platinum digermanide (PtGe2) [Pnnm] was studied in HSE06, where its electronic density of states near the Fermi level (within about 0.4 eV) equals 0.297 states/eV per atom.
Within PBEsol, neutral Ga on the Sn site (GaSn) (site 2 of 2) in Sn2GaPd9 [I4mm] (24-site supercell, all Δμ = 0 relative to the elemental phases) is found to have a formation enthalpy of 0.0 eV.
P substituting for N (site 1 of 6) in Al3B4N6As [R3m] (16.7% P) was studied in HSE06, where its electronic density of states near the Fermi level (within about 0.4 eV) equals 0.021 states/eV per atom.
TiHf2SiC4 [P3m1] was studied in r2SCAN+D3(BJ)+SOC (remark: doubtful: it includes the strain energy of another functional's geometry), where its formation enthalpy equals -0.3 eV atom⁻¹.
a (100)-oriented Cs4TeHI surface [I4mm] (t_film = 5.6 Å) was studied in r2SCAN, where its E_vac − E_CBM equals 0.6 eV.
Within TPSS, the neutral P self-interstitial (P_i) in Ga3P2As [C2/m] (36-site supercell, all Δμ = 0 relative to the elemental phases) (remark: doubtful: it includes the strain energy of another functional's geometry) is found to have a formation enthalpy of 2.7 eV.
The (11-20) surface of Sc4Ag2CuAl [R-3m] (4.7 Å film) was studied in r2SCAN, where its average nearest-neighbor distance equals 2.721 Å, its film thickness measured between the outermost atomic centers equals 2.571 Å and its closest atom–atom distance equals 2.612 Å.
Within r2SCAN, Cl substituting for Te in Pb3SeTe2 [Immm] (25% Cl) is found to have a lattice parameter a of 4.541 Å, a b of 6.392 Å, a c lattice constant of 13.47 Å, an average distance from the dopant site to its 6 nearest neighbors of 3.243 Å and a relative change in volume per atom of -1.640 %.
Within HSE06, a (10-10)-oriented NiAs-type palladium monotelluride surface (t_film = 3.6 Å) is found to have an electronic density of states near the Fermi level (within about 0.2 eV) of 0.466 states/eV per atom.
Within HSE06, a (100)-oriented slab of ZnPt5Sc2 (thickness ≈ 8 Å, indices referred to the ordered cell) is found to have a work function Φ of 3.9 eV.
Ta replacing Sr (TaSr) in Ga2Zn2YSr [C2/m] (substitution level 1/4) was studied in BEEF-vdW (remark: doubtful: it includes the strain energy of another functional's geometry), where its substitutional energy equals 3.3 eV.
Within r2SCAN+D3(BJ)-ATM, a (101)-oriented AuPt2La2 surface [P4/mbm] (t_film = 12.1 Å) (remark: doubtful: it includes the strain energy of another functional's geometry) is found to have a surface formation energy of 1.3 J/m^2.
Within LDA, KIrTe2 [C2/m] (remark: doubtful) is found to have a directional harmonic mean hole mass ⟨1/mh*⟩⁻¹ of 1.157 m_0.
A sheet of HfZrS2Te2 was studied in HSE06, where its VBM depth below vacuum equals 5.3 eV.
La replacing Sr (LaSr) in AgPdSrSi2 [I-4m2] (substitution level 1/5) was studied in r2SCAN, where its lattice parameter a equals 4.359 Å, its c lattice constant equals 10.09 Å, its average distance from the dopant site to its 16 nearest neighbors equals 3.308 Å and its relative change in volume per atom equals -0.266 %.
Sn replacing Ga (SnGa) in GaTi4GeN2 [P-6m2] (substitution level 1/4) was studied in r2SCAN (remark: doubtful), where its substitutional energy equals 0.5 eV.
Within r2SCAN, the (0001) surface of Fe3As [P63/mmc] (6.3 Å film) is found to have a surface formation energy of 1.3 J/m^2.
MnCaOS [Cmc21] was studied in r2SCAN (remark: not the ground state), where its magnetic moment per atom equals 1.2 μB per atom.
Within HSE06, Mg replacing Ag (MgAg) (site 3 of 4) in silver tungsten oxide (Ag2WO4) [Pnnm] (substitution level 1/16) (remark: doubtful: it relaxed to a cell whose proportions differ from the given one's by over 8%) is found to have a calculated max. energy gap near EF of 3.024 eV and a calculated energy separation between the highest filled and lowest empty states of 0.000 eV. In the lab, undoped Ag2WO4 (β) shows an optical gap of 2.93 eV (powder, UV-vis diffuse reflectance).
Within r2SCAN, AlGa3PAs3 [Pmm2] is found to have a volume per atom of 22 Å³ per atom.
A (101) film of Ti3RuZn2 (about 9 Å thick ({310} on the underlying cubic axes), with Hf for the outermost Ti) was studied in r2SCAN, where its electronic density of states near the Fermi level (within about 0.2 eV) equals 0.548 states/eV per atom, its electron spin polarization in an energy window around EF equals -23.00 % and its max. atomic spin moment ms equals 1.197 μB.
Within AM05, V substituting for Sn in NiAs-type SnCu [P63/mmc] (1 in 16) is found to have an electronic density of states near the Fermi level (within about 0.4 eV) of 0.408 states/eV per atom, an electron spin polarization in an energy window around EF of 16.59 %, a net spin magnetisation per cell of 3.061 μB and a max. atomic spin moment ms of 2.630 μB.
Within r2SCAN+SOC, Cu8Ge [I4/mmm] is found to have a calculated bandgap of 0.0 eV.
Within HSE12s, a neutral Mg monovacancy (VMg) in Pt9RuMg2 [P4/mmm] (supercell size: 24 atoms) is found to have an electronic density of states near the Fermi level (within about 0.4 eV) of 0.628 states/eV per atom.